Compound; Symmetry; Functional; Remark; Bulk modulus [GPa]
Ca3IrAl3Si2; No. 189; rVV10; -; 73
YAlNb2O8; No. 5; GGA-PBEsol; -; 202
CaMgTe2O8; No. 164; GGA-PBEsol; -; 70
InGaAl2Se6; Cm; PET-OMAD-S+D3(BJ) (machine-learned potential); -; 43
Ba2SrZn2Ga2; R-3m; GGA-PBEsol; -; 18
Ag2Zn2AlGaSe6; No. 1; r2SCAN meta-GGA; -; 60
CsKTe; P4/nmm; PET-OMat-S (machine-learned potential); -; 12
Ti3RhCo8; No. 10; PET-OMat-S (machine-learned potential); -; 180
Fe2Rh3Cu; No. 164; MACE-MPA-0 (machine-learned potential); -; 192
Hf2CoSi2; C2/m; PET-OMat-S (machine-learned potential); -; 167
VRh2Ga; P4/mmm; GGA-PBEsol; -; 235
InAl2P2As; P63mc; PET-OMat-S (machine-learned potential); -; 68
ScCoGe; No. 189; GGA-PBEsol; -; 146
Ba2AuO2Cl; No. 166; SevenNet-0 (machine-learned potential); -; 44
Y6P5Bi; No. 12; PET-OMAD-S (machine-learned potential); -; 82
BaGaF5; No. 15; SevenNet-l3i5 (machine-learned potential); -; 27
NbRuCu4; No. 216; HSE06 hybrid DFT; -; 197
YRuIrSi2; No. 119; MACE-MPA-0 (machine-learned potential); -; 159
Mo3AsP2; R32; SevenNet-l3i5 (machine-learned potential); -; 188
AgInZrTe3; P21/m; PET-OMat-S (machine-learned potential); -; 24
Hf2MoSi2; No. 127; GGA-PBEsol; -; 184
LuSc3C2F4; No. 8; r2SCAN meta-GGA; doubtful: it relaxed to a cell whose proportions differ from the given one's by over 8%; 90
Lu2Rh5B4; Fmmm; PET-OMAD-S (machine-learned potential); -; 184
Bi2SSe2; No. 12; r²SCAN+D3(BJ); -; 34
Sr3In2Sn2; No. 71; PET-MAD-S 1.6 (machine-learned potential); -; 35
Ti2In2N; R-3m; PET-OMAD-S (machine-learned potential); -; 112
CdHg2STe2; Imm2; GGA-PBEsol; -; 47
La2RhNiB2N2; P-4m2; HISS; -; 175
MgCu2SiSe3Te; Cm; GGA-PBEsol; -; 63
InGa2BAs4; No. 8; MACE-MPA-0 (machine-learned potential); -; 64
Ti3Co2Cu; No. 164; GGA-PBEsol; -; 174
Ti5Nb; Amm2; GGA-PBEsol; -; 123